Computed values

We ran r2SCAN on the β-GdH<sub>2</sub> (1 0 0) surface (a half layer of Gd termination above 2 H) and found that its on-site magnetic moment μ of the outermost Gd atoms is 6.89 μB. We ran r2SCAN on the (1 0 -1) face of bismuth nickel cobalt oxide Bi<sub>2</sub>NiCoO<sub>6</sub> in P2<sub>1</sub>/c (2 O termination above O) and found that its on-site magnetic moment μ of the outermost Ni atoms is 0.77 μB. We ran r2SCAN on the marcasite-type CoSe<sub>2</sub> (1 2 0) surface (a half layer of Co termination above 2 Se) and found that its on-site magnetic moment μ of the outermost Co atoms is 0.31 μB. We ran r2SCAN on the (0 0 1) face of Fe-Ni compound FeNi in C2/m (Ni termination above Fe) and found that its on-site magnetic moment μ of the outermost Ni atoms is 0.93 μB and its on-site magnetic moment μ of the outermost Fe atoms is 3.00 μB. We ran r²SCAN+U on the (1 0 0) face of potassium sodium iron oxide KNa<sub>2</sub>FeO<sub>3</sub> in Pnma (a half layer of Na<sub>4</sub>O<sub>2</sub> termination above KFeO) and found that its on-site magnetic moment μ of the outermost Fe atoms is 3.52 μB. We ran r2SCAN on the (1 1 0) face of vanadium sulfide V<sub>5</sub>S<sub>4</sub> in I4/m (S termination above V) and found that its on-site magnetic moment μ of the outermost V atoms is 1.58 μB. We ran r²SCAN+U on the (0 1 0) face of strontium vanadium fluoride SrVF<sub>5</sub> in P2<sub>1</sub>/c (a half layer of F termination above F) and found that its on-site magnetic moment μ of the outermost V atoms is 1.46 μB. We ran r²SCAN+U on the Cr<sub>2</sub>SiO<sub>4</sub> (0 0 1) surface in Fddd (2 O termination above Cr<sub>2</sub>Si) and found that its on-site magnetic moment μ of the outermost Cr atoms is 3.07 μB. When the (0 1 0) face of nickel vanadium oxide Ni<sub>3</sub>V<sub>2</sub>O<sub>8</sub> in Cmce (a half layer of NiO<sub>2</sub> termination above NiVO<sub>2</sub>) is calculated with r²SCAN+U, the on-site magnetic moment μ of the outermost Ni atoms is 1.55 μB. We ran r²SCAN+U on the (101) surface of Ni4Nb2O9 in Pbcn (ending in O (out of 5 O) over O, Ni, 4 O (out of 5 O), Nb, Ni, Ni2Nb, 6 O, Ni2Nb, Ni, Nb and 5 O) and found that its on-site magnetic moment μ of the outermost Ni atoms is 1.61 μB. We ran r2SCAN on the (0 0 1) face of Zr-Ag compound ZrAg<sub>2</sub> in I4/mmm (Ag termination above Zr) and found that its on-site magnetic moment μ of the outermost Zr atoms is 0.39 μB. When the (1 0 1) face of Cr-Al compound Cr<sub>2</sub>Al in I4/mmm (Cr termination above Al) is calculated with r2SCAN, the on-site magnetic moment μ of the outermost Cr atoms is 3.56 μB.